Crystal	Case	Method	Remark	Principal ⁶⁹Ga hyperfine value (smallest in size) [MHz]	Principal ⁶⁹Ga hyperfine value (middle in size) [MHz]	Principal ⁶⁹Ga hyperfine value (largest in size) [MHz]
GaN (gallium nitride)	arsenic incorporated on the nitrogen sublattice neighboring calcium incorporated on the gallium sublattice, charge 0, spin 1/2, about C3v symmetry, nucleus: Ga with 3 N at 1.91 to 1.95 Å and 1 As at 2.28 Å, 2.28 Å from the atom with the most spin, mean of 3 alike	hybrid DFT (HSE06)	the isotropic part lacks core polarization	-46.6	-54.0	-54.5